DFT results

## SnSiC<sub>2</sub> in #160, Al<sub>Sn</sub>, site fraction 1/7
r2SCAN+D3(BJ) results
DOS within ~0.4 eV of E<sub>F</sub>: 0.104 states/eV per atom

## Zr<sub>4</sub>C<sub>2</sub>SbS in #187
AM05 results
DOS within ~0.4 eV of E<sub>F</sub>: 0.389 states/eV per atom

## Ti<sub>2</sub>InN in #160, B<sub>i</sub><sup>0</sup>, simulation box of 28 atoms
hybrid DFT (HSE06) results
DOS within ~0.4 eV of E<sub>F</sub>: 0.374 states/eV per atom

## Nb5Si3 in P63/mcm
HSEsol+SOC results
remark: doubtful: the average over energy may be far from the value at the Fermi level itself, and can even change the other way
DOS within ~0.4 eV of E<sub>F</sub>: 0.488 states/eV per atom

## IrGe<sub>2</sub> in #12, V<sub>Ir</sub><sup>0</sup>, simulation box of 36 atoms
HSE12s results
DOS within ~0.4 eV of E<sub>F</sub>: 0.269 states/eV per atom

## YRhBi<sub>2</sub> in #129, V<sub>Rh</sub><sup>0</sup>, simulation box of 32 atoms
DFT-PBEsol results
DOS within ~0.4 eV of E<sub>F</sub>: 0.612 states/eV per atom

## Ti<sub>3</sub>Nb<sub>2</sub>Ru<sub>6</sub>Al in #25, Al<sub>Nb</sub><sup>0</sup> (site 2 of 2), simulation box of 24 atoms
hybrid DFT (HSE06) results
DOS within ~0.4 eV of E<sub>F</sub>: 0.138 states/eV per atom

## CaPd<sub>7</sub> in #225, Co<sub>Pd</sub> (next to 12 Pd), site fraction 1/28
hybrid DFT (HSE06) results
DOS within ~0.4 eV of E<sub>F</sub>: 0.400 states/eV per atom
largest single-site spin moment (m<sub>max</sub>): 2.637 μ_B

## Zr<sub>2</sub>MnIr<sub>2</sub>NiAl<sub>2</sub> in #115, Mo<sub>Zr</sub>, site fraction 1/8
hybrid DFT (HSE06) results
DOS within ~0.4 eV of E<sub>F</sub>: 0.257 states/eV per atom

## Ba2PtAs2 in C2/m, Te substituting for As (3-fold site), 1 in 12
DFT (r2SCAN) results
DOS within ~0.4 eV of E<sub>F</sub>: 0.372 states/eV per atom

## SrNiSn<sub>2</sub>Pb in #44
DFT-PBEsol results
DOS within ~0.4 eV of E<sub>F</sub>: 0.375 states/eV per atom
mixing energy relative to SrNiPb<sub>3</sub> and SrNiSn<sub>3</sub> in the I4mm structure: 9.929 meV per atom

## Ta<sub>2</sub>Sn<sub>3</sub>Se<sub>10</sub> in #164, Ta<sub>Sn</sub><sup>0</sup> (site 2 of 2), simulation box of 45 atoms
MS-B86bl results
DOS within ~0.4 eV of E<sub>F</sub>: 0.302 states/eV per atom